Computed values

Within PBEsol, gold is found to have a bulk modulus of 176 GPa. Measurements on it find a bulk modulus of 173.2 GPa (fcc, 293 K). Ga7PAs5Sb in R3m, no. 160 was studied in PET-OMAD-S (machine-learned potential), where its bulk modulus equals 63 GPa. Within SevenNet-l3i5 (machine-learned potential), SiGe in Pmm2 is found to have a bulk modulus of 79 GPa. Within PBEsol, B2 ruthenium aluminide in Pm-3m, no. 221 is found to have a bulk modulus of 221 GPa. As measured, RuAl (Pm-3m) has a bulk modulus of 208 GPa. Within PET-OMat-S (machine-learned potential), HfCoNiSi2 in F222, no. 22 (F222 ordering) is found to have a bulk modulus of 179 GPa. Within PET-OMat-S (machine-learned potential), HfTaZrN3 in P3m1 is found to have a bulk modulus of 269 GPa. InBSb2 in R3m was studied in PBE, where its bulk modulus equals 50 GPa. Within revPBE, Mg2PdZn in P4/mmm is found to have a bulk modulus of 59 GPa. Within PET-OMat-S (machine-learned potential), CrTaC2 in P4/mmm, no. 123 (with the lattice vectors of VTaC2) is found to have a bulk modulus of 241 GPa. 1T-hafnium disulphide was studied in vdW-DF-C09, where its bulk modulus equals 46 GPa. When HfS2 (P-3m1) is measured, the bulk modulus is 31.9 GPa. TaW3Mo3 in Cm, no. 8 was studied in EAM (force field), where its bulk modulus equals 273 GPa. Within PBE, SnGeO3 in R32, no. 155 is found to have a bulk modulus of 135 GPa.